Calculated properties

KCuO (space group I4/mmm), Rb atom occupying a K lattice site, 1 out of 12 / DFT-r2SCAN / substitution energy E_sub: 0.12 eV
CaZrIr4Si4 (space group P4/mmm), Ge atom occupying a Si lattice site (site 2 of 2), 1 out of 16 / DFT-r2SCAN / substitution energy E_sub: 0.70 eV
La2MnIr4As3 (space group C222), Pb atom occupying an As lattice site (4-fold site), 1 out of 9 / PET-OMat-S (machine-learned potential) (remark: not the ground state) / substitution energy E_sub: 1.75 eV
Sn5Ge8C (space group Cm), Pb atom occupying a Sn lattice site (site 5 of 5), 1 out of 15 / DFT-r2SCAN / substitution energy E_sub: 0.56 eV
Ag12Ga3Sn (space group P4/mmm), Si atom occupying a Ga lattice site (site 2 of 2), 1 out of 6 / DFT-PBEsol / substitution energy E_sub: 0.70 eV
TaWMo14 (space group P4/mmm), Hf atom occupying a Mo lattice site (site 3 of 5), 1 out of 28 / SevenNet-0 (machine-learned potential) / substitution energy E_sub: -0.29 eV
ZrTi2TaN4 (space group P2/m), Sn atom occupying a Zr lattice site, 1 out of 4 / DFT-r2SCAN / substitution energy E_sub: 6.48 eV
MoVS3Se (space group Pmm2), P atom occupying a S lattice site (site 2 of 3), 1 out of 12 / DFT-r2SCAN (remark: doubtful: it includes the strain energy of another functional's geometry) / substitution energy E_sub: 1.68 eV